Simulation summary

We ran PBEsol on magnesium germanium nitride in P2₁/c (biaxial ε∥ = +1%, (010) plane) and found that its V/N is 12.6 Å^3/atom. When VRuSi in P6̄2m is calculated with PBE, the ΔEf is -0.47 eV per atom. When Nb2O5 in C2/m is calculated with PBE (remark: doubtful), the length of lattice vector c is 5.815 Å. We ran r2SCAN on Ga₃Te₄ in Fd3̄m (remark: without LO-TO splitting) and found that its highest phonon wavenumber at q = 0 (without LO–TO splitting) is 182 1/cm. We ran r2SCAN on TaFe2 in P63/mmc and found that its net magnetization is 1.36 μB per atom. We ran PET-OMat-S (machine-learned potential) on BaSrZrNbO₆ in F4̄3m (biaxial ε∥ = -0.8%, (110) plane) and found that its total energy per atom referenced to zero strain is 1.675 meV/atom and its average in-plane stress (tensile positive) is -2.299 GPa. We ran PBE on MgZn₂O₃ in Cm (biaxial ε∥ = -1%, (010) plane) and found that its maximum first-shell O–neighbour separation r_max is 2.015 Å and its perpendicular strain ε⊥ along the (010) normal is 1.037 %. We ran LDA on MnGaSe₂Cl in P2/m (remark: not the ground state) and found that its ΔEf is -0.35 eV per atom. When Pt₃CoGeSi₃ in Pm (at the lattice parameters of Pt₃PdGeSi₃) is calculated with PBEsol, the average DOS within approximately ±0.2 eV of the Fermi level is 0.304 states/eV per atom. We ran PBE+rVV10L on scandium niobate in Cmmm and found that its electron effective mass m* is 0.85 mₑ. When LiBrF₆ in R3̄ is calculated with vdW-DF-C09 (remark: doubtful: it relaxed to a cell whose proportions differ from the given one's by over 8%), the theoretical Eg^dir is 3.326 eV. When lanthanum yttrium oxide in P3̄m1 (biaxial ε∥ = +3%, (0001) plane) is calculated with PBE0@PBE, the theoretical Eg^dir is 6.337 eV. When Ni₃Sn₂Sb₂ in Cm (biaxial ε∥ = -1%, (001) plane) is calculated with PBE, the average DOS within approximately ±0.2 eV of the Fermi level is 0.396 states/eV per atom. When Pt4Pd2GeSi2 in Immm (+3% uniaxial strain along [010]) is calculated with PBEsol, the V/N is 15.7 Å^3/atom. When ordered Si₀.₃₇₅Ge₀.₆₂₅ in Pmm2 (biaxial ε∥ = -0.75%, (100) plane) is calculated with GFN1-xTB (tight binding) (remark: doubtful: the gap is so narrow that the bands may be crossed or inverted), the theoretical band gap is 0.11 eV. We ran PBE+D4 on ordered In₀.₅Ga₀.₅Te in P6₃mc and found that its ΔEf is -0.37 eV per atom. When CsKBrI in P4mm is calculated with PET-OMAD-S (machine-learned potential), the bulk modulus B0 is 10 GPa. We ran PBEsol on HfTiV2O8 in C222 and found that its ΔEf is -2.87 eV per atom. We ran PBEsol on Mn2FePtNi12 in Pmmm (+1% biaxial strain in the (010) plane) and found that its average DOS within approximately ±0.4 eV of the Fermi level is 1.134 states/eV per atom, its degree of spin polarisation around EF is -27.35 %, its maximum local spin moment is 3.249 Bohr magnetons, its total energy per atom referenced to zero strain is 1.636 meV/atom and its average in-plane stress (tensile positive) is 2.324 GPa. When ordered CoGe₀.₂₅Si₀.₇₅ in R3 is calculated with LDA, the V/N is 10.6 Å^3/atom. We ran PBE+D3(BJ) on ordered Hf₀.₅Zr₀.₅SSe in P3̄m1 (uniaxial strain ε = +1% along [11̄00]) and found that its lattice parameter a is 3.701 Å, its length of lattice vector c is 11.77 Å, its ρ is 5.886 g/cm3, its average nearest-neighbor distance ⟨dNN⟩ is 2.612 Å, its shortest Se–neighbor distance in the first coordination shell is 2.658 Å and its maximum first-shell Se–neighbour separation r_max is 2.666 Å. We ran rVV10 on Ti₂CSe₂ in I4/mmm and found that its V/N is 19.8 Å^3/atom. We ran rSCAN on body-centered cubic copper (under an applied pressure of 9 GPa) (remark: doubtful: it includes the strain energy of another functional's geometry) and found that its enthalpy difference with respect to the hcp phase is 28.56 meV/atom. In the lab, unstrained TiO2 (rutile, P42/mnm) shows a highest zone-centre phonon of 24.78 THz, or 826.6 cm⁻¹ (B2g mode, Raman scattering). When titania in P4₂/nmc (at the lattice parameters of HfO₂) is calculated with LDA (remark: without LO-TO splitting), the highest phonon wavenumber at q = 0 (without LO–TO splitting) is 589 1/cm.